Simulation summary

Formula, Case, Functional, Remark, ΔQ (+1/0) [amu^½ Å], Largest single-atom relaxation between charge states +1 and 0 [Å]
baddeleyite-type hafnium(IV) oxide, "substitutional C on the O site paired with substitutional La on the Hf site, on the O site with 3 Hf neighbours at a mean 2.08 Å, net spin 2 μB at charge +1 and 1 μB at charge 0, in a metastable form at charge 0", HISS, it has rearranged away from the named sites; one charge is never the lowest (negative U), 3.47, 0.17